Simulation summary

* Zr₂Ti₃Ni₂ (C2/m): r²SCAN volume per atom 17.0 A^3/atom
* HfCrSi (P4/nmm): r²SCAN hafnium 5d density of states at the Fermi energy per eV per hafnium atom 0.45, chromium 3d density of states at the Fermi energy per eV per chromium atom 0.48, silicon 3p density of states at the Fermi energy per eV per silicon atom 0.15
* CsAuTe (Pmma): r2SCAN+rVV10 shear modulus of elasticity 7.3 GPa, modulus of elasticity 19.2 GPa, lateral contraction ratio ν 0.31, density 6.51 g/cm^3, bulk modulus of elasticity 16.8 GPa, universal anisotropy index A^U 1.1
* aluminogermanate sodalite Na₄Al₃Ge₃O₁₂Cl: r²SCAN magnitude of e²qQ/h at the Al site 0.316 MHz, highest-frequency Al NQR line 0.095 MHz, principal component of the electric field gradient at the germanium site 0.25 ×10²¹ V/m², EFG asymmetry parameter η at the Ge site 0.00, magnitude of e²qQ/h at the Ge site 1.17 MHz, highest-frequency Ge NQR line 0.195 MHz